Calculated properties

amorphous InGaZnO4 of low density (5.24 g/cm³), O atom (bonded to 1 In, 1 Ga and 1 Zn; 3.73 Å from the defect) at an O vacancy holding one H (charge +1; as H on metal; the missing O was bonded to 2 Ga and 1 Zn; nearest metals Ga at 1.9 Å, Zn at 2.7 Å, Ga at 3.1 Å, Zn at 3.2 Å and Ga at 3.3 Å)
functional: LAK on r²SCAN geometries
remark: such values missed their lab check; a learned potential made the glass
quadrupole coupling C_Q of ¹⁷O: 4.77 MHz